Crystal, Case, Method, Remark, Overall reaction energy per atom removed [eV]
"fluorinated α-Al2O3(0001), with 15.3 F per nm²", "reaction Al* + 3 F* + H2(g) → Al vacancy + AlHF2(g) + HF(g) at a top Al atom (originally bonded to 3 O and 3 F), 1.37 nm² cell", r2SCAN+rVV10, this method missed its lab check on which materials etch, 6.48
(11-20) face of alpha-AlF3, "reaction Al* + 3 F* + Sn(acac)2(g) → Al vacancy + AlF2(acac)(g) + SnF(acac)(g) at a top Al atom (originally bonded to 5 F), in-plane supercell area: 1.39 nm2", HSE06-D3(BJ)//r2SCAN+rVV10, r2SCAN+rVV10 missed its lab check on which materials etch, 2.49